DD-PBE0 on HSE06 geometries gives a fluorine–arsenic defect pair (F(O)–As(Si)) in low quartz (SiO2) (charge -1, spin 1/2, about C1 symmetry, nucleus: O with 1 Si at 1.60 Å and 1 As at 1.83 Å, 1.83 Å from the atom with the most spin) (remark: this charge is never the stable one) an isotropic hyperfine parameter a for ¹⁷O of -5.29 MHz, an anisotropic ¹⁷O hyperfine coupling constant b (A∥ = a + 2b) of -6.88 MHz, a ¹⁷O C_Q of -6.70 MHz and a ∫(ρ↑ − ρ↓) dV over the atom's Voronoi cell of 0.044 electrons.